First-principles data

Q: What does PBE+D3(BJ) give for monoclinic ordered HfBr1.5Cl1.5 (space group Cm, monoclinic) (biaxially strained by -1% in the (001) plane)?
A: The longest distance from Cl to its first shell of neighbours is 2.549 Å and the strain normal to the (001) plane is 0.511 %.